Ca2CdSb (space group Amm2); LAK; ΔEf -0.7 eV atom⁻¹
titanium orthosilicate (space group P2), -3.6% uniaxial deformation along [010]; SCAN; conduction-band effective mass 1.96 m₀